the gas-phase dissociative electron attachment e⁻ + SiH(SiH3)2 → SiH3SiH + SiH3⁻
functional: PBE0-D3(BJ)//ωB97X-D3(BJ)
remark: not checked against measurements
thermochemical threshold at 0 K: 1.42 eV

(N₂)_i in a-GaZnO (Ga:Zn = 5:1), void-adjacent site where it sits as molecular N₂ in charge state 0, neither N bonded to a metal, EF at the CBM, relative to N₂ gas
functional: HSE06
remark: a learned potential made the glass; not checked against measurements; without dispersion; one site in one model
E_form, charge state 0: 1.34 eV

isolated neutral H–Nb atom pair, zero of energy at infinitely separated atoms, lowest electronic state obtained
functional: scalar-relativistic Hartree-Fock
remark: not checked against measurements
E_int at R = 0.25 Å: 543.6 eV
E_int at R = 0.3 Å: 377.2 eV
E_int at R = 0.35 Å: 273.2 eV
E_int at R = 0.4 Å: 202.2 eV
E_int at R = 0.45 Å: 150.9 eV
E_int at R = 0.5 Å: 113.3 eV

prereaction complex for SiCl₃(CH₂CH₂CH₃)(g) + Si(OCH₃)(OSiH₃)₃(g) → SiCl₂(OCH₃)(CH₂CH₂CH₃)(g) + SiCl(OSiH₃)₃(g), singlet; second reactant: a molecular model of a methoxy group; surface modeled: silica
functional: r²SCAN-D4//ωB97X-D3(BJ)
remark: not checked against measurements
298 K enthalpy referenced to the isolated reactants: -22.8 kJ mol⁻¹

clean Si-Co-Si trilayer-terminated CoSi₂(111), surface Si atom (bonded to 2 Co and 2 Si, and to F of the adsorbate; level with the adsorbate-free surface's top heavy atom) beside reacted F2 (split into 2 × F (on Si)), coverage 0.91 × 10¹⁴ cm⁻²
functional: r²SCAN+rVV10
remark: other products may be lower
shortest Si–Co bond length: 2.22 Å
maximum bond distance r_max(Si–Co): 2.24 Å
shortest Si-Si bond distance: 2.56 Å
longest Si–Si bond length: 2.59 Å
d(Si–F_ads): 1.60 Å

bare Cu(111) surface, bis(cyclopentadienyl)ruthenium adsorbed on a full inhibitor layer of 3-hexyne (bound by hexyne → C6H9* + ½ H2; 2.7 per nm²), 1.48 nm² periodic slab model
functional: transition-state theory on r²SCAN+rVV10
remark: not checked against measurements; with estimated vibrations
Arrhenius E_des for intact molecular desorption at 250 °C: 0.49 eV
log10 of the prefactor of molecular desorption in s⁻¹ at 250 °C: 16.3
base-10 logarithm of the rate constant for desorption of the intact molecule in s⁻¹ at 150 °C: 10.4
base-10 logarithm of the rate constant for desorption of the intact molecule in s⁻¹ at 250 °C: 11.6
base-10 logarithm of the rate constant for desorption of the intact molecule in s⁻¹ at 350 °C: 12.3

Dy2O3 [Ia-3], interstitial Al
functional: DD-RSH-CAM
remark: a lower state may be missing; this method missed its lab check on levels
300 K emission peak width (FWHM) for capture of a VBM hole by the +2 charge state: 0.63 eV

Ge(100)-(2×1), with one H on each dimer atom, band of the symmetric C-H stretch of CH2 bonded to C and N (2 modes per cell) at the reacting site after the step Ge-H* + Hf(NEtMe)4 → Ge-Hf(NEtMe)3* + HNEtMe, 1.3 nm² cell
functional: rev-vdW-DF2
remark: the product may have lower forms
ω_harm (intensity-weighted mean): 2844 cm-1

a-InGaZnO (In:Ga:Zn = 1:1:2), O atom (neighbours Ga at 1.86 Å (which has 4 O), Zn at 1.96 Å (4 O), In at 2.08 Å (6 O)), defect-free melt-quenched model 4, after rearrangement to a lower-energy configuration, 1 eV broadening, energies calibrated against the measured peak of ZnO
functional: r²SCAN with half a core hole
remark: not checked against measurements; a learned potential made the glass
O K-edge XAS peak cross-section (1st of 2 peaks): 1.11 Mb
O K-edge absorption cross section at the 2nd of 2 peaks: 0.67 Mb

bare Mo(110) surface, reaction C6H9* + H2O → hexyne + OH* at a full inhibitor layer of 3-hexyne (bound by hexyne → C6H9* + ½ H2; 3.3 per nm²), 1.54 nm² periodic slab model
functional: RPBE//r²SCAN+rVV10
remark: r2SCAN+rVV10 missed its lab check on layers' densities and losses
reaction barrier from the adsorbed state: 0.56 eV
ΔE‡ relative to the separated reactants: 0.75 eV
ΔE, separated reactants → adsorbed products: -0.30 eV
energy of the separated products relative to the separated reactants: -0.73 eV
by-product desorption energy: -0.42 eV

PF₂ adsorbed on the Rh (111) facet
functional: rev-vdW-DF2
minimum bond length from adsorbed-species phosphorus to surface rhodium: 2.19 Å
d(F–P) in the adsorbate: 1.60 Å

an adatom of O on free-standing monolayer ZrNCl (β)
functional: r²SCAN+rVV10
remark: the same atoms are lower as another defect; such values missed their lab check
(−2/0) CTL above the VBM: 2.23 eV
(−2/0) CTL below the CBM: -0.04 eV
ε(0/-2) vs. vacuum: -4.71 eV

amorphous Al2O3 with 7.2 OH per nm², reaction [C6H6N]* + Mo(cht)(CO)3 → [C6H6N]Mo(cht)(CO)2* + CO (Mo(cht)(CO)3 = tricarbonyl(cycloheptatriene)molybdenum) at a full inhibitor layer of aniline (bound by aniline + OH* → C6H6N* + H2O; 4.5 per nm²), 1.11 nm² cell
functional: optB88-vdW//r²SCAN+rVV10
remark: not checked against measurements; from a constrained structure, not a true saddle; one patch of a glass that a learned potential made; the slab has a lower form
ΔE‡ relative to the separated reactants: 5.09 eV
reaction barrier from the adsorbed state: 5.83 eV

gas-phase silylation RuCp2 + SiH4 → Ru(SiH3)Cp + CpH
functional: transition-state theory with Eckart tunneling on ωB97M-V//ωB97X-D3(BJ)
remark: not checked against measurements; in ωB97M-V at 300 °C it's limited by the products' separation, so only an upper bound
common logarithm of the limiting high-pressure reaction probability per collision at 100 °C: -42.1
common logarithm of the limiting high-pressure reaction probability per collision at 200 °C: -32.4
common logarithm of the limiting high-pressure reaction probability per collision at 300 °C: -26.1
common logarithm of the limiting high-pressure reaction probability per collision at 400 °C: -21.6

conversion of surface-bound Me-amd and H₂O into surface-bound HMe-amd and OH on nickel (111), HMe-amd: N,N'-dimethylacetamidine, Me-amd: N,N'-dimethylacetamidinate
functional: r²SCAN+rVV10//rev-vdW-DF2
remark: not checked against measurements
reaction energy E_rxn, non-interacting separate adsorbates: -0.28 eV

bare Al(111), N atom (bonded to 3 Al of the surface) of adsorbed atomic N, coverage 0.91 per nm²
functional: RPBE ΔSCF on r²SCAN+rVV10 geometries
remark: its lab check passed, but had no case like this
N 1s BE (vs. EF, one-point calibration to experiment): 395.60 eV